monoclinic C16H12FeN8 (No. 15); r2SCAN+rVV10; average Bader volume per Fe atom 7.8 Å^3; average Bader volume per C atom 9.6 Å^3; average Bader volume per N atom 16.2 Å^3; average Bader volume per H atom 6.5 Å^3
monoclinic Am1 Ba1 Ca1 O6 Sb1 (No. 15); DFT-r2SCAN; magnitude of the Am spin magnetic moment with spin-orbit coupling 5.10 μ_B; net spin magnetic moment including spin–orbit interaction 5.82 μB per formula unit